DFT results

With GGA-PBE, we obtain for cubic rubidium hexafluorosilicate (Fm3̄m, cubic) (uniaxial strain ∥ [001]: +1%) a volume per atom of 18.0 Å3/atom.